| compound | space group | case | functional | remark | result |
|---|---|---|---|---|---|
| amorphous Al2O3 surface with an OH density of 7.2 nm⁻² | - | B2H6 adsorbed, surface cell area 1.11 nm² | ωB97M-V//r2SCAN+rVV10 | not checked against measurements; includes a surface proton's move; one patch of a glass that a learned potential made; the slab has a lower form | molecular adsorption energy (negative if bound) -0.56 eV |
| amorphous indium gallium zinc oxide with an atomic ratio of In:Ga:Zn = 10:1:1 | - | In atom (bonded to 5 O at 2.10 to 2.26 Å), melt-quench model no. 3, without defects | LAK on r2SCAN geometries | such values missed their lab check, which had only other elements; a learned potential made the glass | quadrupole coupling C_Q of ¹¹⁵In -97 MHz |
| amorphous In2O3 | - | In atom (bonded to 6 O; to 5 O without the defect; 2.95 Å from the defect) at interstitial H (charge -1; as a hydroxyl; nearest metals In at 2.7 Å, In at 2.9 Å, In at 2.9 Å, In at 3.0 Å and In at 3.2 Å) | LAK on r2SCAN geometries | such values missed their lab check, which had only other elements; a learned potential made the glass; the structure isn't a minimum in HSE06; it may ionize in a larger cell; metals trap two of the electrons, and in HSE06 such forms are almost never as stable as charge +1; includes a lasting rearrangement of the glass | quadrupole coupling C_Q of ¹¹⁵In -126 MHz |
| Ir(111) (clean surface) | - | N atom (bonded to 2 C and Zr, and to Ir of the surface; one of 3 alike) of intact adsorbed ZrCp(NMe2)3, adsorbate coverage of 0.98 per nm² | r2SCAN on r2SCAN+rVV10 geometries | at best metastable, as a reacted form is lower | Bader charge of N (ground state) -1.17 e; Bader charge of N (with the core hole, counting its charge) -1.17 e; adsorbate's gain of Bader electrons with the core hole (which overstates the charge transfer) 0.68 |
| surface dissociation step CH3CH2CH2CH2* + * → CH3CH2CH2CH* + H* on Al/Sc-terminated Al3Sc(111) | - | - | rev-vdW-DF2 | this method missed its lab check | activation barrier from the adsorbed reactant 0.91 eV |
| gas-phase reaction Zr(NHiPr)(NMe2)3 → Zr(NH2)(NMe2)3 + propene | - | - | transition-state theory on CCSD(T)//PBE0-D3(BJ) | not checked against measurements | log10 of the high-pressure rate constant in s⁻¹ (200 °C) -18.3; log10 of the high-pressure rate constant in s⁻¹ (300 °C) -12.8; log10 of the high-pressure rate constant in s⁻¹ (400 °C) -8.9 |
| an isolated pair of neutral Cu and Kr atoms | - | lowest electronic state found, head-on collision, by centre-of-mass energy | scalar-relativistic LDA | not checked against measurements | distance of closest approach (at 1 eV) 1.918 Å; distance of closest approach (at 3 eV) 1.740 Å; distance of closest approach (at 10 eV) 1.510 Å; distance of closest approach (at 30 eV) 1.277 Å; distance of closest approach (at 100 eV) 1.015 Å; distance of closest approach (at 300 eV) 0.801 Å |
| Pca2_1 ZrO2:(Al,Sc) with 6.25% Al and 6.25% Sc on the cation sublattice and 3.12% charge-compensating V_O on the O sublattice | - | cell and ions relaxed to zero stress, single Zr28Al2Sc2O62 SQS cell, single-domain state, 1 along the long axis, 3 along P measured from the fluorite phase | r2SCAN+rVV10 | a more distorted form of the stress-free polar phase is lower | clamped-ion piezoelectric constant e33 0.51 C/m²; internal-strain part of the piezoelectric constant e33 -2.59 C/m²; clamped-ion elastic constant C33 429 GPa |
| 4-layer stack of InSe in AbbA BccB AbbA BccB stacking | - | stacking listed bottom to top, anions in uppercase | r2SCAN+rVV10 | - | spacing between the facing atomic planes of layers 1 and 2 (from the bottom) 3.125 Å; spacing between the facing atomic planes of layers 2 and 3 (from the bottom) 3.120 Å; spacing between the facing atomic planes of layers 3 and 4 (from the bottom) 3.126 Å |
| gas-phase reaction Mo(Me-amd)3 + NH3 → Mo(NH2)(Me-amd)2 + HMe-amd | - | Me-amd: N,N'-dimethylacetamidinato | r2SCAN-D4//PBE0-D3(BJ) | not checked against measurements; a ground state's spin is unsure | reaction enthalpy at 298 K 99.5 kJ/mol |
| α-cristobalite SiO2(101) with 4.9 single silanols per nm² | - | etch step (*O)3Ti(OH) + HF(g) → (*O)3TiF + H2O(g) (HF replacing OH; Ti in place of the reacting Si atom), 1.63 nm² cell | r2SCAN+rVV10 | the saddle covers only a later part of the step; so low a frequency is only rough | lower bound on the transition state's imaginary frequency 88 cm-1 |
| V_O in TiN(111)/o-Hf0.5Zr0.5O2/TiN(111) with 5.6 excess O/nm² | - | interface #2, 1.3 Å from the electrode's outermost atomic layer, first shell of 3 Ti and 1 Zr, 6.3×10¹³/cm² | HSE06 hybrid DFT | one site in one model; run without spin; only its sign was checked against measurements | shift of the electron barrier (positive if the effective work function rises) 0.02 eV |
| Mg2BaLi2Ge2 | R-3m | at the r2SCAN equilibrium geometry | HSE06 + Boltzmann transport with a constant mean free path | the same calculation in r2SCAN missed its lab check; its Fermi surface is small, so slight doping could change this greatly | apparent carrier density from the size of the mean Hall coefficient at 295 K 0.0416 ×10²² cm⁻³; Hall mobility at 295 K per nm of mean free path 2.02 cm²/(V s) |
| polar Pca2₁ ZrO2 containing Cd on 3.12% of cation sites together with compensating O-site vacancies on 1.56% of O sites | - | fully relaxed, one Zr31CdO63 SQS, uniform shift-across (SA) switching path through Pbcm, O passing through the cation planes | DFT-LDA | not checked against measurements | switching barrier 131.4 meV per formula unit; energy of the reversed state relative to the start, with the dopants left in place 0.0 meV per formula unit; spontaneous polarization (half the charge switched along c) 64.7 μC/cm² |
| adsorbed F atom on the Al-terminated RuAl(100) surface precovered with 7.4 C atoms/nm² | - | supercell area of 1.07 nm² | optB88-vdW//rev-vdW-DF2 | the same calculation in rev-vdW-DF2 missed its lab check on clean surfaces; the surface itself rearranges; the layer rearranges into a lower form than its reference; the layer has a lower arrangement that the search missed; the search may have missed a lower arrangement of the layer | adsorption energy (negative if bound) -5.88 eV; change in adsorption energy from the clean surface (positive if weaker) 0.08 eV |
| gas-phase reaction MoOCl4 + SiCl(OSiH3)3 → Mo(OSi(OSiH3)3)Cl5 | - | second reactant: a molecular model of a chloride; surface modeled: silica | ωB97X-D3(BJ) | - | Hirshfeld charge on the Mo in the first reactant 0.82 e; Si-Cl distance (reacting bond in the second reactant) 2.06 Å; Si-Cl Mayer bond order (reacting bond in the second reactant) 1.12; Hirshfeld charge on the Si at the reaction site in the second reactant 0.57 e |
| rutile stannic oxide | P42/mnm | H interstitial migration, path: the lowest for long-range travel along one line, charge +1 | r2SCAN meta-GGA | not checked against measurements | migration barrier at a hydrostatic volume change of -1.5% 0.743 eV; migration barrier at a hydrostatic volume change of +1.5% 0.768 eV; migration barrier at -2% biaxial strain in the (001) plane 0.746 eV; migration barrier at +2% biaxial strain in the (001) plane 0.765 eV; migration barrier at -1% strain under uniaxial stress along [100] in the most favourable orientation 0.766 eV; migration barrier at +1% strain under uniaxial stress along [100] in the most favourable orientation 0.766 eV |
| hydroxylated anatase TiO2(001), with 4.7 terminal OH per nm² | - | reaction O-H* + AlMe3 → O-AlMe2* + CH4 (first ligand exchange), 1.28 nm² cell | r2SCAN+rVV10 | - | H-C distance at the transition state (a bond that the reaction forms) 1.49 Å; Al-O distance at the transition state (a bond that the reaction forms) 1.88 Å; O-H distance at the transition state (a bond that the reaction breaks) 1.15 Å; Al-C distance at the transition state (a bond that the reaction breaks) 2.09 Å; lower bound on the transition state's imaginary frequency 748 cm-1 |
| PtS2-on-GaS bilayer (parallel, AbbA BcA → AbbA CaB sliding) | - | site letters run upward, cations lowercase and anions uppercase, layers constrained to equal in-plane lattice constants | optB86b-vdW | not checked against measurements; sensitive to the choice of valence shells | interlayer binding energy (in AbbA BcA stacking) 20.78 meV/Å²; sliding barrier (out of AbbA BcA stacking) 19.25 meV per unit cell; sliding barrier per area (out of AbbA BcA stacking) 1.746 meV/Å²; sliding barrier (out of AbbA CaB stacking) 15.68 meV per unit cell; peak interlayer shear stress (out of AbbA BcA stacking) 426 MPa |
| amorphous In-Ga-Zn oxide (In:Ga:Zn = 1:1:4) | - | O atom (bonded to 2 Ga and 1 Zn at 1.85 to 1.92 Å), defect-free, quenched sample 1 | HSE06 on r2SCAN geometries | such values missed their lab check; a learned potential made the glass | quadrupole coupling C_Q of ¹⁷O 5.76 MHz |
| tetragonal (P42/nmc) ZrO2 with La on 3.12% of the cation sites, Gd on 3.12% of the cation sites and compensating vacancies on 1.56% of the O sites | - | stress-free, one quasi-random Zr30LaGdO63 cell | r2SCAN+rVV10 | - | effective coordination number of La 7.5; mean bond length of La 2.439 Å; effective coordination number of Zr 6.6; mean bond length of Zr 2.153 Å; effective coordination number of Gd 7.8; mean bond length of Gd 2.352 Å |
| amorphous indium gallium zinc oxide with an atomic ratio of In:Ga:Zn = 2:3:1 | - | O atom (bonded to 3 In and 1 Ga at 2.00 to 2.26 Å), melt-quench model no. 1, without defects | r2SCAN with semicore states | such values missed their lab check; a learned potential made the glass | quadrupole coupling C_Q of ¹⁷O -3.81 MHz |
| clean Si0.75Ge0.25(001)-(2×1), coherently strained to the Si lattice constant (−1.0%) | - | reaction As (adatom) + Si (top layer) → As (top layer) + Si (adatom) (an adatom's exchange into the top layer), 2.36 nm² supercell | rev-vdW-DF2//r2SCAN+rVV10 | not checked against measurements; a bare dimer is flat rather than buckled in some state; one random arrangement of the alloy | reaction energy 0.04 eV; reaction energy (to the product, at the best site found) -0.28 eV |
| a-InZnO (In:Zn = 1:1) | - | O atom (bonded to 4 In; 3.58 Å from the defect) at an O vacancy holding one H (charge -1; as H on metal; the missing O was bonded to 4 In; nearest metals In at 1.9 Å, In at 2.1 Å, In at 2.3 Å, In at 2.6 Å and Zn at 3.1 Å) | r2SCAN meta-GGA | not checked against measurements; a learned potential made the glass; it may ionize in a larger cell; metals trap two of the electrons, and in HSE06 such forms are almost never as stable as charge +1; without the cell's charged background, about 0.2 eV higher per unit of positive charge; with the core hole its sign may differ | initial-state O 1s binding-energy shift (relative to its element's mean in the defect-free film) -0.23 eV; initial-state O 1s binding-energy shift (relative to the same atom without the defect) 0.03 eV |